Simulation summary

DFT-PBEsol gives wurtzite CdTe (+1% biaxial strain in the (11-20) plane) a lowest zone-centre optic mode frequency (negative when imaginary) of 28.20 cm^-1. mBEEF gives Pb₂Hg₂S₃Se in #166 an electronic density of states near the Fermi level (within about 0.2 eV) of 0.061 states/eV per atom. DFT-PBEsol gives In₃BP₄ in #25 a harmonic average of the effective mass of holes over crystal directions of 0.142 m_0, a G_VRH of 39.29 GPa, a Hill-averaged Young's modulus of 100.8 GPa, a ν_VRH of 0.283 and a vL (polycrystal) of 5.265 km/s. optB86b-vdW gives the zirconium niobium nitride ZrNbN₂ in #12 an atomic volume of 11 Å3/atom. DFT-PBEsol predicts that the Zr-Ga compound Zr₂Ga in #194 has a lowest zone-centre optic mode frequency (negative when imaginary) of 98.57 cm^-1, a phonon-induced electrical resistivity parallel to the basal plane at 300 K of 74.81 uOhm cm, a ρc (phonon-limited, 300 K) of 34.41 uOhm cm, an electron-phonon mass enhancement parameter λ of 0.768 and an electron MFP at 300 K of 2.242 nm. DFT-PBEsol gives Cd3Be3S2Se4 in P3m1 an enthalpy of formation of -0.6 eV/atom. r2SCAN50 predicts that Ca₃NSb in #194 has a computed energy band gap of 3.4 eV. DFT-r2SCAN gives the Pd-Sn compound PdSn₂ in #225 (-3% uniaxial strain along [001]) (remark: doubtful) an E_strained − E_unstrained of 3.430 meV atom⁻¹.